Ba2 Bi1 Nb1 O6 [C2/m, No. 12] (+1.6% uniaxial strain parallel to [001]) was studied in r²SCAN+D3(BJ), where its strain energy Es equals 2.103 meV per atom and its uniaxial stress (tension positive) equals 2.718 GPa.
ordered Sc0.5Al0.5N [I41/amd, No. 141] (+0.75% equibiaxial strain in (001)) was studied in DFT (PBEsol), where its strain energy Es equals 1.271 meV per atom and its mean in-plane stress (negative in compression) equals 2.907 GPa.